Relaxed structures from a DFT study of O on Sb's site at the Sb core of the 30° Shockley partial in AlSb (F-43m)

They can include metastable forms and reference structures, such as a clean host or a free molecule. Learned potentials proposed many of the starting structures, and made any amorphous part.

The defect in the dipole's cell (Al288OSb287, charge -3), relaxed in r2SCAN:
576
Lattice="23.3494 -21.4254 1.0394 22.1577 21.4254 -0.9375 0 0 17.4789" pbc="T T T"
Sb 13.62 10.278 -0.399
Al 16.158 11.147 -0.263
Al 31.289 11.138 -0.326
Sb 18.718 6.677 -0.213
Sb 26.303 6.658 -0.179
Al 28.819 7.547 -0.236
Al 21.244 7.554 -0.176
Sb 21.222 10.23 -0.19
Sb 28.784 10.213 -0.241
Al 23.746 11.116 -0.184
Sb 16.188 13.828 -0.235
Al 18.728 14.707 -0.157
Al 26.271 14.685 -0.179
Al 18.767 3.997 -0.142
Al 26.373 3.987 -0.119
Sb 23.751 13.788 -0.145
Sb 18.802 17.382 -0.065
Sb 26.301 17.35 -0.089
Al 23.974 0.424 0.036
Al 21.348 18.283 -0.043
Al 14.021 -3.128 0.267
Al 29.258 -3.121 0.252
Sb 31.907 -7.557 0.422
Sb 34.462 -3.904 0.416
Al 11.639 -6.777 0.489
Al 34.44 -6.609 0.523
Sb 11.577 -4.152 0.461
Sb 9.119 -7.644 0.644
Sb 6.982 -0.444 0.713
Al 6.637 -3.106 0.774
Al 37.028 -3.062 0.909
Al 4.493 0.416 0.958
Sb 44.934 -0.463 1.151
Al 42.435 0.444 1.226
Sb 4.711 3.102 1.32
Al 7.303 3.995 1.329
Sb 37.204 -0.402 1.365
Sb 7.26 6.686 1.514
Al 37.586 4.081 1.614
Sb 37.622 6.743 1.652
Al 9.797 7.564 1.699
Sb 12.421 3.08 1.806
Sb 35.078 3.254 1.808
Al 32.586 7.613 1.805
Sb 32.565 10.268 1.831
Al 12.343 11.184 1.761
Sb 14.906 6.684 1.866
Sb 30.092 6.67 1.939
Sb 17.426 10.248 1.935
Sb 10.329 -0.616 2.02
Al 14.93 3.998 1.95
Al 30.154 3.996 2.004
Sb 22.517 6.662 2.016
Al 25.038 7.549 2.006
Al 17.435 7.567 1.958
Sb 25.008 10.221 1.996
Al 19.958 11.13 1.992
Al 27.527 11.112 1.951
Sb 19.978 13.808 2.032
Sb 27.519 13.777 1.988
Al 22.508 14.701 2.048
Sb 32.74 -0.452 2.118
Sb 20.057 3.107 2.063
Sb 27.647 3.1 2.069
Al 22.579 3.988 2.079
Sb 22.566 17.376 2.143
Al 25.096 18.287 2.108
Sb 25.285 -0.466 2.215
Sb 17.656 -0.447 2.244
Al 12.708 0.429 2.236
Al 20.173 0.433 2.221
Al 27.798 0.428 2.179
Sb 20.425 -18.299 2.393
Al 22.957 -17.409 2.353
Sb 23.01 -14.728 2.442
Al 25.548 -13.851 2.449
Al 22.978 -6.696 2.447
Sb 22.908 -4.022 2.37
Al 17.814 -3.119 2.385
Al 25.431 -3.137 2.378
Al 17.978 -13.804 2.504
Sb 25.553 -11.165 2.484
Sb 17.972 -11.133 2.529
Al 20.491 -10.252 2.483
Al 28.085 -10.273 2.534
Sb 20.456 -7.578 2.461
Sb 28.067 -7.59 2.503
Al 15.386 -6.683 2.536
Sb 15.308 -4.011 2.458
Sb 30.556 -4.01 2.48
Al 33.085 -3.076 2.532
Al 30.599 -6.689 2.582
Al 10.368 -3.184 2.64
Al 35.06 0.714 2.616
Sb 33.167 -11.161 2.696
Al 12.923 -10.265 2.665
Sb 12.888 -7.604 2.685
Sb 35.715 -7.542 2.742
Al 7.871 -6.742 2.842
Sb 7.876 -4.093 2.901
Al 38.266 -6.693 2.98
Al 8.114 0.416 3.025
Sb 38.329 -4.014 3.069
Al 40.896 -3.139 3.167
Sb 3.181 -0.458 3.16
Al 0.675 0.441 3.267
Sb 41.169 -0.469 3.391
Al 38.671 0.403 3.5
Sb 8.484 3.065 3.587
Sb 38.815 3.106 3.748
Al 11.052 3.885 3.929
Sb 11.068 6.606 3.914
Al 36.368 7.617 3.857
Al 33.873 4.173 4.005
Sb 33.832 6.809 3.994
Al 13.594 7.547 4.025
Sb 13.606 10.25 3.971
Al 31.307 11.136 4.036
Al 28.828 7.561 4.127
Sb 28.794 10.229 4.125
Al 16.144 11.136 4.107
Sb 16.171 13.823 4.14
Sb 16.242 3.108 4.171
Sb 31.426 3.103 4.175
Al 18.77 3.993 4.232
Al 26.375 3.989 4.247
Sb 18.717 6.672 4.157
Sb 26.313 6.663 4.187
Al 21.244 7.555 4.194
Sb 21.226 10.232 4.177
Al 23.752 11.123 4.184
Sb 23.764 13.798 4.221
Al 18.712 14.702 4.218
Al 26.287 14.696 4.186
Al 31.514 0.408 4.327
Sb 23.863 3.1 4.271
Sb 18.774 17.379 4.318
Sb 26.335 17.37 4.269
Al 21.316 18.283 4.336
Sb 21.499 -0.459 4.396
Sb 29.011 -0.464 4.409
Al 16.377 0.438 4.433
Al 24.008 0.427 4.386
Sb 24.206 -18.301 4.533
Al 26.762 -17.422 4.525
Al 21.627 -3.131 4.542
Sb 13.86 -0.465 4.529
Al 19.165 -17.402 4.594
Sb 26.804 -14.734 4.641
Al 21.746 -13.832 4.633
Sb 24.25 -7.59 4.643
Al 19.188 -6.689 4.646
Sb 19.114 -4.017 4.566
Sb 26.716 -4.029 4.588
Al 29.242 -3.126 4.629
Sb 19.222 -14.72 4.672
Al 29.342 -13.835 4.716
Sb 21.75 -11.151 4.666
Sb 29.361 -11.145 4.739
Al 24.279 -10.27 4.664
Al 16.712 -10.247 4.724
Sb 16.675 -7.578 4.704
Al 26.779 -6.706 4.673
Al 14.065 -3.132 4.664
Sb 14.205 -11.153 4.817
Sb 31.911 -7.549 4.794
Sb 34.481 -3.899 4.781
Al 31.898 -10.246 4.853
Al 11.617 -6.687 4.875
Al 34.447 -6.606 4.89
Sb 11.565 -4.006 4.884
Sb 9.125 -7.629 5.008
Al 6.707 -3.157 5.126
Al 35.121 0.714 5.233
Al 37.069 -3.093 5.257
Sb 6.939 -0.478 5.272
Al 4.436 0.435 5.38
Sb 44.865 -0.46 5.534
Al 42.363 0.446 5.625
Sb 37.442 -0.467 5.713
Sb 4.65 3.114 5.69
Al 7.214 3.988 5.758
Sb 7.249 6.678 5.873
Al 37.615 4.085 5.955
Sb 37.631 6.748 6.024
Sb 35.124 3.231 6.133
Al 9.796 7.54 6.062
Al 12.337 11.175 6.128
Sb 12.387 3.043 6.21
Sb 14.889 6.659 6.238
Al 32.581 7.621 6.205
Sb 32.566 10.274 6.211
Al 14.927 3.968 6.325
Al 30.144 4.001 6.341
Sb 30.087 6.675 6.306
Al 17.425 7.552 6.326
Sb 17.42 10.235 6.3
Al 27.528 11.107 6.321
Sb 20.072 3.109 6.431
Sb 27.638 3.1 6.437
Al 22.59 3.992 6.447
Sb 22.523 6.666 6.383
Al 25.043 7.55 6.372
Sb 25.009 10.221 6.364
Al 19.954 11.12 6.359
Sb 19.977 13.798 6.395
Sb 27.514 13.773 6.361
Al 22.507 14.694 6.413
Sb 32.957 -0.391 6.47
Sb 22.565 17.369 6.499
Al 25.095 18.278 6.471
Sb 17.746 -0.459 6.582
Sb 25.25 -0.47 6.603
Al 20.241 0.438 6.571
Al 27.752 0.428 6.577
Al 22.941 -17.404 6.726
Sb 22.9 -4.023 6.747
Sb 20.406 -18.298 6.766
Sb 23.001 -14.723 6.813
Al 25.536 -13.838 6.824
Sb 20.452 -7.576 6.839
Al 22.975 -6.699 6.822
Sb 15.359 -4.037 6.829
Sb 30.58 -3.986 6.844
Al 17.856 -3.13 6.753
Al 25.423 -3.14 6.753
Al 12.649 0.415 6.774
Al 17.985 -13.8 6.873
Sb 25.551 -11.154 6.855
Sb 17.972 -11.128 6.906
Al 20.492 -10.251 6.857
Al 28.084 -10.261 6.912
Sb 28.075 -7.577 6.875
Al 15.412 -6.707 6.9
Al 33.115 -3.04 6.889
Al 12.933 -10.29 7.01
Sb 12.915 -7.636 7.002
Al 30.609 -6.67 6.951
Sb 33.163 -11.18 7.059
Sb 35.707 -7.549 7.113
Al 7.869 -6.769 7.216
Al 10.367 -3.287 7.187
Sb 7.855 -4.115 7.305
Al 38.255 -6.693 7.36
Sb 38.306 -4.01 7.467
Sb 3.12 -0.464 7.539
Al 40.87 -3.129 7.551
Al 0.635 0.447 7.622
Al 7.989 0.468 7.566
Sb 10.362 -0.672 7.795
Sb 41.086 -0.452 7.815
Al 38.577 0.477 7.96
Sb 8.46 3.1 7.982
Sb 38.801 3.153 8.135
Al 36.365 7.621 8.23
Al 11.052 3.91 8.328
Al 33.871 4.051 8.347
Sb 11.059 6.62 8.289
Sb 13.605 10.249 8.338
Sb 33.856 6.721 8.353
Al 13.593 7.549 8.396
Al 31.294 11.131 8.404
Sb 16.264 3.11 8.54
Sb 31.391 3.13 8.533
Sb 18.722 6.679 8.525
Al 28.822 7.548 8.5
Sb 21.224 10.233 8.547
Sb 28.788 10.216 8.496
Al 16.145 11.129 8.475
Sb 16.178 13.813 8.504
Al 31.597 0.467 8.613
Sb 23.864 3.098 8.644
Al 18.784 4.004 8.596
Al 26.377 3.989 8.619
Sb 26.306 6.66 8.559
Al 21.25 7.558 8.561
Al 23.75 11.119 8.553
Sb 23.752 13.792 8.592
Al 18.719 14.698 8.582
Al 26.274 14.684 8.56
Sb 26.298 17.354 8.642
Sb 29.085 -0.454 8.743
Sb 18.789 17.375 8.674
Al 21.332 18.281 8.703
Sb 21.473 -0.459 8.796
Al 16.549 0.448 8.776
Al 23.983 0.425 8.777
Sb 24.19 -18.299 8.904
Al 26.737 -17.41 8.922
Al 21.621 -3.131 8.923
Sb 14.097 -0.49 8.852
Al 19.168 -17.397 8.976
Sb 19.222 -14.716 9.047
Sb 26.795 -14.727 9.012
Al 21.748 -13.832 9.011
Sb 21.755 -11.151 9.038
Al 24.283 -10.27 9.041
Sb 24.256 -7.589 9.014
Al 19.178 -6.688 9.026
Al 26.785 -6.701 9.045
Sb 19.105 -4.014 8.961
Sb 26.726 -4.022 8.956
Al 14.12 -3.17 9.033
Al 29.255 -3.12 8.992
Al 29.34 -13.853 9.097
Sb 29.36 -11.16 9.108
Al 16.701 -10.247 9.103
Sb 16.662 -7.575 9.097
Sb 14.185 -11.135 9.203
Al 31.895 -10.256 9.218
Sb 31.905 -7.557 9.161
Al 11.68 -6.864 9.239
Sb 34.461 -3.904 9.155
Al 34.438 -6.61 9.262
Sb 11.694 -4.24 9.251
Sb 9.134 -7.648 9.374
Al 6.65 -3.162 9.513
Al 37.026 -3.061 9.648
Sb 6.719 -0.476 9.689
Al 4.272 0.453 9.796
Sb 44.924 -0.466 9.924
Al 42.426 0.443 9.979
Sb 37.206 -0.401 10.102
Sb 4.631 3.118 10.072
Al 7.212 3.969 10.198
Sb 7.245 6.664 10.259
Al 37.588 4.081 10.356
Sb 37.623 6.743 10.397
Al 9.788 7.548 10.443
Sb 35.078 3.255 10.549
Al 32.587 7.614 10.542
Al 12.337 11.175 10.498
Sb 12.427 3.07 10.566
Sb 14.902 6.681 10.605
Sb 32.565 10.27 10.568
Sb 10.413 -0.676 10.724
Al 14.948 3.997 10.689
Al 30.155 3.997 10.742
Sb 30.093 6.671 10.676
Al 25.041 7.549 10.744
Al 17.435 7.564 10.696
Sb 17.423 10.244 10.672
Sb 25.008 10.219 10.733
Al 19.956 11.127 10.73
Al 27.528 11.107 10.689
Sb 27.518 13.77 10.724
Sb 20.069 3.109 10.802
Sb 27.647 3.101 10.808
Al 22.588 3.991 10.817
Sb 22.521 6.664 10.753
Sb 19.974 13.804 10.768
Al 22.505 14.696 10.788
Sb 32.739 -0.451 10.856
Al 27.798 0.429 10.92
Sb 22.56 17.37 10.876
Al 25.09 18.278 10.857
Sb 25.287 -0.465 10.96
Sb 17.703 -0.445 11.031
Al 12.801 0.432 10.978
Al 20.209 0.438 10.98
Sb 20.421 -18.3 11.14
Al 22.953 -17.406 11.114
Sb 22.911 -4.022 11.116
Al 17.832 -3.12 11.147
Al 25.433 -3.136 11.121
Sb 23.007 -14.726 11.189
Al 17.979 -13.805 11.247
Al 25.544 -13.85 11.214
Sb 25.552 -11.165 11.232
Al 20.492 -10.253 11.227
Sb 20.458 -7.579 11.207
Sb 28.067 -7.596 11.246
Al 22.98 -6.698 11.191
Sb 30.554 -4.011 11.218
Sb 17.972 -11.134 11.275
Al 28.086 -10.281 11.289
Al 15.392 -6.686 11.293
Al 30.597 -6.69 11.322
Sb 15.326 -4.012 11.26
Al 33.083 -3.076 11.271
Sb 33.16 -11.175 11.428
Al 12.926 -10.269 11.42
Al 10.392 -3.285 11.375
Al 35.06 0.715 11.353
Sb 12.894 -7.608 11.469
Sb 35.711 -7.55 11.478
Al 7.874 -6.769 11.573
Sb 7.88 -4.124 11.637
Al 38.261 -6.698 11.718
Sb 38.325 -4.018 11.808
Al 8.132 0.358 11.843
Al 40.892 -3.142 11.91
Sb 3.157 -0.476 12.023
Sb 41.162 -0.473 12.14
Al 0.66 0.437 12.056
Al 38.666 0.401 12.243
Sb 8.509 3.021 12.363
Sb 38.813 3.103 12.491
Sb 11.066 6.628 12.65
Al 36.366 7.62 12.602
Al 11.07 3.917 12.692
Al 33.871 4.176 12.744
Sb 33.829 6.814 12.735
Sb 13.608 10.258 12.708
Al 13.598 7.559 12.765
Al 16.146 11.141 12.846
Al 31.306 11.137 12.772
Sb 16.249 3.122 12.913
Sb 31.425 3.104 12.915
Sb 18.719 6.675 12.895
Sb 26.312 6.661 12.927
Al 21.245 7.554 12.93
Al 28.828 7.56 12.866
Sb 21.224 10.23 12.915
Sb 28.792 10.226 12.865
Al 23.748 11.117 12.921
Sb 16.172 13.826 12.878
Al 26.284 14.686 12.927
Sb 23.863 3.1 13.013
Al 18.776 3.996 12.966
Al 26.375 3.989 12.987
Sb 23.761 13.79 12.957
Al 18.715 14.702 12.958
Sb 26.339 17.352 12.994
Sb 29.012 -0.463 13.149
Al 24.014 0.429 13.135
Al 31.515 0.409 13.066
Sb 18.778 17.378 13.057
Al 21.323 18.278 13.08
Sb 21.508 -0.459 13.158
Al 16.346 0.45 13.176
Sb 24.209 -18.304 13.289
Al 19.163 -17.403 13.34
Al 26.772 -17.436 13.341
Sb 19.119 -4.017 13.326
Sb 26.718 -4.029 13.329
Al 21.631 -3.131 13.29
Sb 13.817 -0.416 13.314
Sb 19.221 -14.721 13.415
Sb 26.809 -14.746 13.4
Al 21.746 -13.833 13.382
Sb 21.751 -11.153 13.409
Al 24.28 -10.271 13.412
Sb 24.252 -7.591 13.386
Al 19.187 -6.689 13.393
Al 26.78 -6.705 13.414
Al 14 -3.094 13.423
Al 29.244 -3.126 13.369
Al 29.358 -13.875 13.501
Sb 29.367 -11.174 13.486
Al 16.71 -10.245 13.47
Sb 16.675 -7.576 13.46
Sb 31.91 -7.556 13.53
Sb 34.479 -3.903 13.519
Sb 14.204 -11.15 13.572
Al 31.898 -10.256 13.593
Al 11.59 -6.626 13.632
Al 34.445 -6.61 13.628
Sb 11.488 -3.936 13.711
Sb 9.118 -7.632 13.751
Al 6.702 -3.13 13.852
Al 37.066 -3.096 13.997
Al 35.118 0.715 13.971
Al 4.693 0.348 14.142
Sb 7.238 -0.548 14.191
Sb 44.851 -0.467 14.303
Al 42.354 0.445 14.377
Sb 4.736 3.056 14.442
Sb 37.435 -0.47 14.454
Sb 7.283 6.599 14.634
Al 7.332 3.868 14.664
Al 37.612 4.083 14.695
Sb 37.63 6.745 14.764
Al 9.799 7.544 14.818
Sb 12.428 3.189 14.948
Sb 35.121 3.231 14.872
Al 32.578 7.629 14.947
Al 12.339 11.18 14.869
Sb 14.915 6.712 14.978
Sb 30.085 6.677 15.047
Sb 17.433 10.257 15.04
Sb 32.559 10.282 14.955
Al 14.95 4.035 15.059
Al 30.143 4.004 15.081
Sb 22.512 6.655 15.123
Al 25.032 7.534 15.112
Al 17.444 7.579 15.065
Sb 24.989 10.199 15.104
Al 19.965 11.132 15.098
Al 27.505 11.075 15.062
Sb 27.476 13.726 15.102
Sb 19.986 13.807 15.135
Sb 32.957 -0.392 15.209
Sb 20.061 3.106 15.173
Sb 27.638 3.102 15.178
Al 22.581 3.984 15.188
Al 22.517 14.698 15.152
Sb 22.586 17.371 15.236
Al 25.122 18.278 15.206
Sb 17.704 -0.451 15.331
Sb 25.255 -0.469 15.349
Al 20.208 0.435 15.315
Al 27.756 0.429 15.32
Sb 20.408 -18.299 15.51
Al 22.946 -17.409 15.48
Sb 22.905 -4.023 15.49
Al 17.822 -3.123 15.492
Al 25.426 -3.139 15.494
Al 12.417 0.569 15.463
Sb 23.005 -14.727 15.557
Al 17.983 -13.801 15.614
Al 25.544 -13.846 15.58
Sb 25.555 -11.16 15.599
Sb 17.973 -11.131 15.647
Al 20.492 -10.251 15.598
Sb 20.454 -7.577 15.581
Sb 28.078 -7.581 15.612
Al 15.389 -6.684 15.64
Al 22.976 -6.698 15.563
Sb 15.319 -4.015 15.573
Sb 30.582 -3.989 15.583
Al 33.116 -3.042 15.628
Al 28.089 -10.267 15.65
Al 30.611 -6.674 15.689
Sb 33.166 -11.177 15.797
Al 12.92 -10.262 15.752
Sb 12.889 -7.603 15.75
O 10.782 0.297 15.812
Sb 35.709 -7.546 15.851
Al 7.823 -6.823 15.961
Sb 7.733 -4.217 16.045
Al 10.11 -3.081 15.968
Al 38.257 -6.691 16.1
Sb 38.309 -4.009 16.206
Sb 3.197 -0.471 16.245
Al 40.874 -3.131 16.291
Al 0.702 0.439 16.346
Sb 41.074 -0.454 16.558
Al 9.651 -0.644 16.689
Al 38.568 0.476 16.701
Sb 8.587 2.836 16.806
Sb 38.798 3.151 16.873
Sb 11.091 6.668 17.036
Al 36.361 7.624 16.965
Al 10.991 3.967 17.057
Al 33.869 4.053 17.087
Sb 33.854 6.723 17.092
Al 13.61 7.584 17.139
Sb 16.246 3.115 17.276
Sb 31.39 3.13 17.273
Al 31.6 0.468 17.353
Sb 23.858 3.096 17.385
Sb 13.924 -0.458 17.518
Sb 21.461 -0.459 17.53
Sb 29.089 -0.454 17.483
Al 16.409 0.437 17.487
Sb 24.223 -18.306 17.639
Al 26.791 -17.453 17.655
Al 19.164 -17.397 17.714
Sb 26.819 -14.756 17.748
Al 21.747 -13.832 17.749
Sb 19.097 -4.012 17.688
Sb 26.729 -4.022 17.694
Al 21.613 -3.131 17.658
Sb 19.221 -14.717 17.785
Al 29.362 -13.862 17.824
Sb 21.756 -11.152 17.777
Sb 29.366 -11.165 17.841
Al 24.284 -10.267 17.778
Al 16.697 -10.244 17.837
Sb 16.656 -7.572 17.824
Sb 24.259 -7.588 17.752
Al 19.172 -6.686 17.76
Al 26.787 -6.699 17.78
Sb 14.181 -11.132 17.932
Al 31.899 -10.256 17.958
